Computed values

[HSE06 ΔSCF on r2SCAN+rVV10 geometries] hydroxylated α-Al2O3(0001), with 15.3 bridging OH per nm², Cl atom (bonded to Ta; accepting 2 H bonds from O; one of 5 alike) of intact adsorbed TaCl5, coverage 0.73 per nm² (remark: its lab check passed, but had no case like this; a bond of the surface opens): Cl 2p3/2 XPS binding energy referred to the vacuum level of the surface before adsorption and calibrated to a single measured peak = 203.26 eV
[r2SCAN on r2SCAN+rVV10 geometries] trimethylsilylated α-cristobalite SiO2(101) (2.4 OSiMe3/nm², 2.4 OH/nm²), Hf atom (in Cl3Hf; bonded to 3 Cl, and to O of the surface) of the adsorbed product of the step O-H* + HfCl4 → O-HfCl3* + HCl, at a coverage of 0.61/nm² (remark: one of several forms of this termination; the product may have lower forms): ground-state Bader charge of Hf = 2.39 e, final-state Bader charge of Hf, including the core-hole charge = 2.43 e, adsorbate's uptake of Bader electrons in response to core ionisation (overstates the charge transfer) = 0.33
[DD-r2SCAN] diamond cubic silicon, B-vacancy complex (V_Si–B_Si), M_tot = 1 μ_B at q = 0, M_tot = 2 μ_B at q = -1 (remark: the spin is unsure; the carrier changes its orbital on the way; such barriers missed their lab check, and real ones can be far lower): Marcus barrier height for electron trapping at the defect with charge 0 = 0.09 eV, Marcus hole-capture barrier, q = -1 = 0.31 eV
[r2SCAN+rVV10] amorphous HfO2 with 6.7 F/nm², reaction Hf(NMe2)* + F* + Ga(NMe2)3(g) → Hf(NMe2)2* + GaF(NMe2)2(g) at a top Hf atom (originally bonded to 5 F and 1 O), 1.19 nm^2 surface supercell (remark: not checked against measurements; one patch of a glass that a learned potential made; the surface is metastable, as it has a lower form): reaction energy ΔE for taking up the ligand = 0.06 eV